DFT results

* PtAu2 (space group P-3m1), (11-20) surface, 5.7 Å film: GGA-PBEsol surface formation energy 1.62 J/m2
* Fe2PtNi(100) surface (space group #139), 3.6 Å thick film: EAM (force field) surface formation energy 2.38 J/m2
* RuIr (space group Pmma), (001) surface, 9.4 Å film: r²SCAN surface formation energy 3.05 J/m2
* KSmS2(11-20) surface (space group #166), 6.2 Å thick film: MACE-MPA-0 (machine-learned potential) surface formation energy 0.71 J/m2
* La2Cu2O5(100) surface (space group #55), 8.1 Å thick film: GGA-PBEsol surface formation energy 1.56 J/m2
* ZrRh8Sb2(001) surface (space group #71), 6.1 Å thick film: r2SCAN+SOC (remark: doubtful: it includes the strain energy of another functional's geometry) surface formation energy 1.77 J/m2
* HfZr4Zn(110) surface (space group #123), 8.9 Å thick film: BEEF-vdW (remark: doubtful: it includes the strain energy of another functional's geometry) surface formation energy 1.62 J/m2
* Au3AgCu2(101) surface (space group #123), 10.9 Å thick film: BEEF-vdW (remark: doubtful: it includes the strain energy of another functional's geometry) surface formation energy 0.96 J/m2
* Cr2Co(101) surface (space group #139), 9.4 Å thick film: HSE12 (remark: doubtful: it includes the strain energy of another functional's geometry) surface formation energy 3.75 J/m2
* Nb4W3(0001) surface (space group #166), 19.4 Å thick film: HSE (remark: doubtful: it includes the strain energy of another functional's geometry) surface formation energy 3.39 J/m2
* Rh4Co(110) surface (space group #87), 4.2 Å thick film: SevenNet-0 (machine-learned potential) surface formation energy 2.13 J/m2
* Ru2CoNiGe4(010) surface (space group #8), 9.3 Å thick film: GGA-PBEsol surface formation energy 1.82 J/m2
* V4W3Cr(110) surface (space group #123), 4.3 Å thick film: HISS (remark: doubtful: it includes the strain energy of another functional's geometry) surface formation energy 3.50 J/m2
* Ti6CoCu5(010) surface (space group #35), 19.4 Å thick film: LDA (remark: doubtful: it includes the strain energy of another functional's geometry) surface formation energy 1.94 J/m2
* InAuNiSn(010) surface (space group #12), 6.2 Å thick film: SOGGA (remark: doubtful: it includes the strain energy of another functional's geometry) surface formation energy 1.13 J/m2
* TiRhCoSn (space group F-43m), (110) surface, 6.5 Å film: GAM (remark: not the ground state; doubtful: it includes the strain energy of another functional's geometry) surface formation energy 1.76 J/m2
* Nb3VGa2C2(11-20) surface (space group #156), 4.6 Å thick film: MACE-MPA-0 (machine-learned potential) surface formation energy 2.28 J/m2
* RbSb(010) surface (space group #14), 17.9 Å thick film: HSE (remark: doubtful: it includes the strain energy of another functional's geometry) surface formation energy 0.36 J/m2
* TiWN (space group I41md), (110) surface, 4.5 Å film: GGA-PBEsol surface formation energy 3.16 J/m2
* HfTaN (space group P4/nmm), (100) surface, 6.5 Å film: r²SCAN surface formation energy 2.68 J/m2
* NbNiSi (space group P4/nmm), (100) surface, 3.5 Å film: MACE-MPA-0 (machine-learned potential) surface formation energy 2.37 J/m2
* La3Cr2N6 (space group I4/mmm), (101) surface, 11.2 Å film: vdW-DF (remark: doubtful: it includes the strain energy of another functional's geometry) surface formation energy 0.98 J/m2
* Sc3Au2Ga4(001) surface (space group #12), 21.9 Å thick film: SG4 (remark: doubtful: it includes the strain energy of another functional's geometry) surface formation energy 1.25 J/m2
* TiSnS4(010) surface (space group #14), 9.2 Å thick film: HSE (remark: doubtful: it includes the strain energy of another functional's geometry) surface formation energy -0.41 J/m2
* CaLaRh4In2(11-20) surface (space group #187), 11.3 Å thick film: optB88-vdW (remark: doubtful: it includes the strain energy of another functional's geometry) surface formation energy 1.27 J/m2
* Ti4CoPd(110) surface (space group #123), 8.5 Å thick film: r²SCAN surface formation energy 2.08 J/m2
* SrPt2GaAl(100) surface (space group #119), 8.4 Å thick film: r2SCAN+SOC (remark: doubtful: it includes the strain energy of another functional's geometry) surface formation energy 1.14 J/m2
* MgCd2Zn3S6 (space group P31m), (10-10) surface, 17.6 Å film: MACE-MPA-0 (machine-learned potential) surface formation energy 0.29 J/m2
* La4InGa2(10-11) surface (space group #166), 13.4 Å thick film: PET-OMat-S (machine-learned potential) surface formation energy 0.76 J/m2
* MgZnS2(010) surface (space group #62), 9.1 Å thick film: HSE surface formation energy 0.65 J/m2
* NaLuSe2(11-20) surface (space group #166), 10.0 Å thick film: GGA-PBEsol surface formation energy 0.81 J/m2
* LaNiAgSi2(100) surface (space group #129), 8.3 Å thick film: vdW-DF3-opt1 (remark: doubtful: it includes the strain energy of another functional's geometry) surface formation energy 1.61 J/m2